We ran r²SCAN+rVV10 shifted to the HSE06 gap on C7H6N2O5 (space group Cc) and found that its refractive index for 589 nm light polarised at an angle of 8° to the a-axis is 1.62, its refractive index (589 nm, nearly ⊥ ab plane) is 2.00 and its refractive index for 589 nm light polarised parallel to the b-axis is 2.01.
We ran r²SCAN+U+rVV10 shifted to the HSE06 gap on CeVBr6 (space group C2/m) and found that its refractive index (589 nm, 54° from c) is 0.69, its refractive index for 589 nm light polarised at an angle of 35° to the a-axis is 2.17 and its refractive index for 589 nm light polarised parallel to the b-axis is 2.12.
When MgSnVCl6 (space group P-31c) is calculated with r²SCAN+U shifted to the HSE06 gap, the refractive index at 589 nm (E ⊥ c) is 2.00 and the refractive index along the c axis at 589 nm is 2.01.
When Bi2CdF12 (space group P-1) is calculated with r²SCAN+rVV10 shifted to the HSE06 gap, the refractive index (589 nm, 43° from c) is 1.63, the refractive index at 589 nm in a direction 40° from the b axis is 1.64 and the refractive index for 589 nm light polarised at an angle of 41° to the a-axis is 1.65.
When Pd2Te3 (space group Cmcm) is calculated with r²SCAN+rVV10 shifted to the HSE06 gap, the refractive index along the a axis at 589 nm is 5.00, the refractive index for 589 nm light polarised parallel to the b-axis is 3.37 and the refractive index along the c axis at 589 nm is 4.42.
When (B2H4Br2)(H2) (space group P-1) is calculated with r²SCAN+rVV10 shifted to the HSE06 gap, the refractive index for 589 nm light polarised at an angle of 23° to the a-axis is 1.56, the refractive index (589 nm, 36° from c) is 1.59 and the refractive index at 589 nm in a direction 52° from the b axis is 1.81.
We ran r²SCAN+rVV10 shifted to the HSE06 gap on Cu(NH3)2CO3 (space group P21/c) and found that its refractive index (589 nm, 40° from c) is 1.56, its refractive index for 589 nm light polarised at an angle of 33° to the a-axis is 1.72 and its refractive index for 589 nm light polarised parallel to the b-axis is 1.74.
When C10H14Cu2N4O8 (space group P-1) is calculated with r²SCAN+rVV10 shifted to the HSE06 gap, the refractive index for 589 nm light polarised at an angle of 25° to the a-axis is 1.55, the refractive index at 589 nm in a direction 35° from the b axis is 1.83 and the refractive index (589 nm, 46° from c) is 1.85.
When MgBeSe2 (space group I-42d) is calculated with r²SCAN shifted to the HSE06 gap, the refractive index at 589 nm (E ⊥ c) is 2.31 and the refractive index along the c axis at 589 nm is 2.30.
When MnV2Se4 (space group C2/m) is calculated with r²SCAN shifted to the HSE06 gap, the refractive index for 589 nm light polarised parallel to the b-axis is 3.05, the refractive index for 589 nm light polarised at an angle of 11° to the a-axis is 3.46 and the refractive index (589 nm, 37° from c) is 4.08.
When NaPb2SbBr8 (space group P2/m) is calculated with r²SCAN+rVV10 shifted to the HSE06 gap, the refractive index for 589 nm light polarised parallel to the b-axis is 2.37, the refractive index (589 nm, nearly ⊥ ab plane) is 2.43 and the refractive index for 589 nm light polarised at an angle of 7° to the a-axis is 2.44.
We ran r²SCAN+U shifted to the HSE06 gap on neodymium ferroborate (NdFe3(BO3)4) (space group R32) and found that its refractive index at 589 nm (E ⊥ c) is 2.01 and its refractive index along the c axis at 589 nm is 1.92.